AgGaSeS [I212121] by LDA -> alloy formation enthalpy from the I-42d parent compounds AgGaS2 and AgGaSe2 4.061 meV atom⁻¹